DFT results

compound, space group, method, remark, result
Mg₃Te₂S, "Cc, no. 9", r2SCAN, doubtful, hole effective mass (harmonic mean over directions) 0.742 m₀
LaBiSc₂O₆, "R3, no. 146", r2SCAN+D3(BJ)-ATM, -, hole effective mass (harmonic mean over directions) 5.711 m₀
Sr₄H₃F₅, "P-43m, no. 215", r2SCAN, -, hole effective mass (harmonic mean over directions) 4.689 m₀; modulus of rigidity (Hill average) 33.00 GPa; Hill-averaged Young's modulus 83.51 GPa; maximum phonon frequency at Γ (simulation cell) 920.9 cm-1; mixing energy relative to SrF₂ and SrH₂ in the Fm-3m structure 2.982 meV/atom; Hill-averaged Poisson ratio 0.265
BeZnCd2S2Se2, Pm, r2SCAN+D3(BJ)+SOC, -, hole effective mass (harmonic mean over directions) 0.413 m₀; mixing energy relative to BeCdSSe and ZnCdSSe in the Pmc21 structure 8.300 meV/atom
Li₂ZnSnSeTe₃, "Cm, no. 8", optB88-vdW, -, hole effective mass (harmonic mean over directions) 0.492 m₀
silver bismuth tungstate (AgBiW₂O₈), "I-4, no. 82", LDA, doubtful, hole effective mass (harmonic mean over directions) 6.119 m₀
MgCdGe₂P₃As, "P1, no. 1", HISS, -, hole effective mass (harmonic mean over directions) 0.274 m₀; modulus of rigidity (Hill average) 39.65 GPa; Hill-averaged Young's modulus 101.3 GPa; maximum phonon frequency at Γ (simulation cell) 403.1 cm-1; mixing energy relative to Cd₂Ge₂P₃As and Mg₂Ge₂P₃As in the C2 structure -2.129 meV/atom; Hill-averaged Poisson ratio 0.278
Li₂MgGeTe₄, "I-4, no. 82", AM05, -, hole effective mass (harmonic mean over directions) 0.399 m₀
AuCu₃O₂, "P2, no. 3", r2SCAN+rVV10, -, hole effective mass (harmonic mean over directions) 0.394 m₀
CdIn₂S₂Se₂, "C2, no. 5", PBEsol, -, hole effective mass (harmonic mean over directions) 0.273 m₀
SrCaCdAsSb, "Cmc2₁, no. 36", MS1, -, hole effective mass (harmonic mean over directions) 0.299 m₀
KScSeTe, "R3m, no. 160", PBEsol, -, hole effective mass (harmonic mean over directions) 0.297 m₀; modulus of rigidity (Hill average) 23.40 GPa; Hill-averaged Young's modulus 58.27 GPa; second-order elastic constant C11 72.97 GPa; second-order elastic constant C12 20.53 GPa
MgHgZn₂Te₄, "P3m1, no. 156", GLLB-SC, -, hole effective mass (harmonic mean over directions) 0.218 m₀
Sr₂HfO₃F₂, "P4/nmm, no. 129", PBEsol, -, hole effective mass (harmonic mean over directions) 1.605 m₀
BaSrBi₂O₂S₃, "Cm, no. 8", OFR2, doubtful, hole effective mass (harmonic mean over directions) 0.734 m₀
CuAl3P2S2, P-4m2, AK13, -, hole effective mass (harmonic mean over directions) 1.352 m₀
BaAgI₃, "C2/m, no. 12", PBEsol, -, hole effective mass (harmonic mean over directions) 0.574 m₀; modulus of rigidity (Hill average) 7.72 GPa; Hill-averaged Young's modulus 20.54 GPa; Hill-averaged Poisson ratio 0.330; longitudinal sound speed in the polycrystalline material 2.391 km s⁻¹; polycrystalline shear wave velocity 1.204 km s⁻¹
Cu2HfS3, C2/m, PBEsol, doubtful, hole effective mass (harmonic mean over directions) 0.923 m₀
KLi6AsO6, R-3m, r2SCAN+rVV10, -, hole effective mass (harmonic mean over directions) 1.729 m₀
ZnHfO₃, "R3c, no. 161", PBEsol, -, hole effective mass (harmonic mean over directions) 2.508 m₀; modulus of rigidity (Hill average) 76.69 GPa; Hill-averaged Young's modulus 201.5 GPa; second-order elastic constant C11 303.2 GPa; second-order elastic constant C12 147.4 GPa; second-order elastic constant C13 121.5 GPa
Rb₃Ag₃Sb₂, "R-3m, no. 166", LDA, -, hole effective mass (harmonic mean over directions) 0.619 m₀
CaPdO3, P6322, r2SCAN+D3(BJ), doubtful, hole effective mass (harmonic mean over directions) 3.016 m₀
Na₂AlGaS₄, "I-4, no. 82", OFR2, -, hole effective mass (harmonic mean over directions) 0.736 m₀
Li₂SiSe₃, "Imm2, no. 44", PBEsol, -, hole effective mass (harmonic mean over directions) 0.827 m₀